Calculated properties

crystal; space group; system; theory; remark; d_NN(S), bulk, q = +1 [Å]; Löwdin atomic charge on S in the bulk (q = +1) [e]
aluminum nitride; P6_3mc; S substituting for N at an undissociated basal screw dislocation, Burgers vector 1/3⟨11-20⟩, line along ⟨11-20⟩, core structure: shuffle set, in the middle of a six-membered ring, one defect per 12.4 Å of line; r2SCAN meta-GGA; -; 2.21; -0.24
GaP; F-43m; S on P's site at the Ga core of the Lomer edge dislocation, Burgers vector 1/2⟨110⟩, line along ⟨110⟩, glide plane (001), core structure: 5/7 ring, one defect per 15.4 Å of line; r2SCAN meta-GGA; the crystal between the cell's cores is strongly sheared; 2.45; -0.10